At the RPBE//rev-vdW-DF2 level, an adlayer of atomic Ni on Si-terminated NiSi2(111) (1.15 nm² cell) (remark: not checked against measurements; the surface itself rearranges; lies above a mixture of thinner and denser layers in rev-vdW-DF2) shows a ΔEf per adsorbate at 7.8 nm^-2 vs. Ni(s), mean of -0.29 eV and a ΔEf per adsorbate at 10.4 nm^-2 vs. Ni(s), mean of -0.32 eV.
At the r2SCAN+rVV10//rev-vdW-DF2 level, an adlayer of N(CH3)2 on Si-terminated tetragonal MoSi2(112) (1.24 nm² cell) (remark: not checked against measurements) shows a mean energy of formation per adspecies at a surface density of 0.8 nm⁻², relative to CH4(g), NH3(g) and H2(g) of 0.79 eV, a mean energy of formation per adspecies at a surface density of 1.6 nm⁻², relative to CH4(g), NH3(g) and H2(g) of 0.80 eV, a mean energy of formation per adspecies at a surface density of 2.4 nm⁻², relative to CH4(g), NH3(g) and H2(g) of 0.85 eV, a mean energy of formation per adspecies at a surface density of 3.2 nm⁻², relative to CH4(g), NH3(g) and H2(g) of 0.89 eV, a mean energy of formation per adspecies at a surface density of 4.0 nm⁻², relative to CH4(g), NH3(g) and H2(g) of 0.95 eV and a mean energy of formation per adspecies at a surface density of 4.8 nm⁻², relative to CH4(g), NH3(g) and H2(g) of 1.03 eV.
At the RPBE//rev-vdW-DF2 level, OH/Rh(111) (slab area 1.01 × 10⁻¹⁴ cm² per cell) (remark: lies above a mixture of thinner and denser layers in rev-vdW-DF2) shows an adsorbate formation energy averaged over the layer, 6.0 nm⁻², with chemical potentials set by H2O(g) and H2(g) of 0.45 eV, an adsorbate formation energy averaged over the layer, 9.9 nm⁻², with chemical potentials set by H2O(g) and H2(g) of 0.50 eV and an adsorbate formation energy averaged over the layer, 14.9 nm⁻², with chemical potentials set by H2O(g) and H2(g) of 0.89 eV.
According to r2SCAN+rVV10//rev-vdW-DF2, OH/Ir(211) (slab area 1.09 × 10⁻¹⁴ cm² per cell) has an adsorbate formation energy averaged over the layer, 0.9 nm⁻², with chemical potentials set by H2O(g) and H2(g) of -0.83 eV, an adsorbate formation energy averaged over the layer, 3.7 nm⁻², with chemical potentials set by H2O(g) and H2(g) of -0.67 eV, an adsorbate formation energy averaged over the layer, 5.5 nm⁻², with chemical potentials set by H2O(g) and H2(g) of -0.51 eV, an adsorbate formation energy averaged over the layer, 12.8 nm⁻², with chemical potentials set by H2O(g) and H2(g) of -0.34 eV, an adsorbate formation energy averaged over the layer, 14.6 nm⁻², with chemical potentials set by H2O(g) and H2(g) of -0.26 eV and an adsorbate formation energy averaged over the layer, 16.4 nm⁻², with chemical potentials set by H2O(g) and H2(g) of -0.19 eV.
At the rev-vdW-DF2 level, NH/PtSi(011), Si-terminated (axes b < a < c) (slab area 1.58 × 10⁻¹⁴ cm² per cell) (remark: not checked against measurements; the surface itself rearranges; at best metastable in rev-vdW-DF2; lies above a mixture of thinner and denser layers in rev-vdW-DF2; may be far too high, as forms that rebuild the surface were set aside) shows an adsorbate formation energy averaged over the layer, 12.7 nm⁻², with chemical potentials set by NH3(g) and H2(g) of 0.46 eV.
According to optB88-vdW//rev-vdW-DF2, NH2/Mo(111) (slab area 1.2 × 10⁻¹⁴ cm² per cell) has an adsorbate formation energy averaged over the layer, 13.3 nm⁻², with chemical potentials set by NH3(g) and H2(g) of -0.74 eV and an adsorbate formation energy averaged over the layer, 17.5 nm⁻², with chemical potentials set by NH3(g) and H2(g) of -0.40 eV.
At the optB88-vdW//rev-vdW-DF2 level, layer of N adatoms on the Al-terminated (110) surface of Al3Ta (slab area 1.4 × 10⁻¹⁴ cm² per cell) (remark: not checked against measurements) shows an average formation energy per adsorbate at a coverage of 0.7 nm⁻², relative to gas-phase N2 of -0.94 eV and an average formation energy per adsorbate at a coverage of 2.2 nm⁻², relative to gas-phase N2 of -1.11 eV.
At the RPBE//rev-vdW-DF2 level, CH3CH(CH2)CH3-covered Al-terminated Al3Ti(110) (slab area 1.4 × 10⁻¹⁴ cm² per cell) (remark: not checked against measurements) shows an adsorbate formation energy averaged over the layer, 0.7 nm⁻², with chemical potentials set by CH4(g) and H2(g) of 3.39 eV, an adsorbate formation energy averaged over the layer, 2.9 nm⁻², with chemical potentials set by CH4(g) and H2(g) of 3.36 eV, an adsorbate formation energy averaged over the layer, 3.6 nm⁻², with chemical potentials set by CH4(g) and H2(g) of 3.45 eV, an adsorbate formation energy averaged over the layer, 4.3 nm⁻², with chemical potentials set by CH4(g) and H2(g) of 3.55 eV, an adsorbate formation energy averaged over the layer, 5.0 nm⁻², with chemical potentials set by CH4(g) and H2(g) of 4.00 eV and an adsorbate formation energy averaged over the layer, 5.7 nm⁻², with chemical potentials set by CH4(g) and H2(g) of 4.46 eV.
According to optB88-vdW//rev-vdW-DF2, atomic H adlayer on Ru(0001) (slab area 1.02 × 10⁻¹⁴ cm² per cell) has an average formation energy per adsorbate at a coverage of 1.0 nm⁻², relative to gas-phase H2 of -0.55 eV, an average formation energy per adsorbate at a coverage of 3.9 nm⁻², relative to gas-phase H2 of -0.56 eV, an average formation energy per adsorbate at a coverage of 7.9 nm⁻², relative to gas-phase H2 of -0.53 eV, an average formation energy per adsorbate at a coverage of 9.8 nm⁻², relative to gas-phase H2 of -0.52 eV, an average formation energy per adsorbate at a coverage of 11.8 nm⁻², relative to gas-phase H2 of -0.51 eV and an average formation energy per adsorbate at a coverage of 13.8 nm⁻², relative to gas-phase H2 of -0.50 eV.
According to r2SCAN+rVV10//rev-vdW-DF2, CH2CHCH2/IrSi(011), Si-terminated (axes b < a < c) (slab area 1.57 × 10⁻¹⁴ cm² per cell) (remark: not checked against measurements) has an adsorbate formation energy averaged over the layer, 0.6 nm⁻², with chemical potentials set by CH4(g) and H2(g) of 1.91 eV and an adsorbate formation energy averaged over the layer, 7.6 nm⁻², with chemical potentials set by CH4(g) and H2(g) of 3.28 eV.
According to r2SCAN+rVV10//rev-vdW-DF2, NH/W(110) (slab area 1.14 × 10⁻¹⁴ cm² per cell) has an adsorbate formation energy averaged over the layer, 12.3 nm⁻², with chemical potentials set by NH3(g) and H2(g) of -1.45 eV and an adsorbate formation energy averaged over the layer, 14.1 nm⁻², with chemical potentials set by NH3(g) and H2(g) of -1.38 eV.
At the optB88-vdW//rev-vdW-DF2 level, atomic N adlayer on Ni(111) (slab area 0.85 × 10⁻¹⁴ cm² per cell) (remark: not checked against measurements; at best metastable in rev-vdW-DF2; lies above a mixture of thinner and denser layers in rev-vdW-DF2; may be far too high, as forms that rebuild the surface were set aside) shows an average formation energy per adsorbate at a coverage of 13.0 nm⁻², relative to gas-phase N2 of 0.45 eV.
At the rev-vdW-DF2 level, (CH3)3CN-covered Si-terminated NbSi2(10-12) (slab area 2.05 × 10⁻¹⁴ cm² per cell) (remark: not checked against measurements) shows a mean energy of formation per adspecies at a surface density of 0.5 nm⁻², relative to CH4(g), NH3(g) and H2(g) of 1.50 eV, a mean energy of formation per adspecies at a surface density of 1.0 nm⁻², relative to CH4(g), NH3(g) and H2(g) of 1.52 eV, a mean energy of formation per adspecies at a surface density of 1.5 nm⁻², relative to CH4(g), NH3(g) and H2(g) of 1.54 eV, a mean energy of formation per adspecies at a surface density of 2.0 nm⁻², relative to CH4(g), NH3(g) and H2(g) of 1.57 eV, a mean energy of formation per adspecies at a surface density of 2.4 nm⁻², relative to CH4(g), NH3(g) and H2(g) of 1.64 eV and a mean energy of formation per adspecies at a surface density of 2.9 nm⁻², relative to CH4(g), NH3(g) and H2(g) of 1.74 eV.
According to rev-vdW-DF2, an adsorbed layer of chlorine atoms on the Si termination of HfSi(210) (lattice constants a > c > b) (slab area 1.07 × 10⁻¹⁴ cm² per cell) (remark: not checked against measurements; at best metastable in rev-vdW-DF2; may be far too high, as forms that rebuild the surface were set aside) has an average formation energy per adsorbate at a coverage of 13.1 nm⁻², relative to gas-phase Cl2 of -1.43 eV.
At the r2SCAN+rVV10//rev-vdW-DF2 level, CH2CHCH2 adlayer on the Ni-terminated δ-Ni2Si(100) surface (lattice parameters b < a < c) (slab area 1.05 × 10⁻¹⁴ cm² per cell) (remark: not checked against measurements; a forced packing, past saturation) shows an adsorbate formation energy averaged over the layer, 7.6 nm⁻², with chemical potentials set by CH4(g) and H2(g) of 3.59 eV.
At the rev-vdW-DF2 level, N/C54-TiSi2(131) (atomic adlayer, Si/Ti-terminated surface, a < b < c) (slab area 1.11 × 10⁻¹⁴ cm² per cell) (remark: not checked against measurements; the surface itself rearranges; lies above a mixture of thinner and denser layers in rev-vdW-DF2) shows an average formation energy per adsorbate at a coverage of 7.2 nm⁻², relative to gas-phase N2 of -1.18 eV, an average formation energy per adsorbate at a coverage of 9.0 nm⁻², relative to gas-phase N2 of -1.13 eV, an average formation energy per adsorbate at a coverage of 10.9 nm⁻², relative to gas-phase N2 of -1.17 eV, an average formation energy per adsorbate at a coverage of 12.7 nm⁻², relative to gas-phase N2 of -1.15 eV and an average formation energy per adsorbate at a coverage of 14.5 nm⁻², relative to gas-phase N2 of -1.13 eV.